Calculations on a neutral missing potassium atom in KHC5O4S2 (#14) (K-rich) with DFT-r2SCAN yield an energy of formation of 3.78 eV.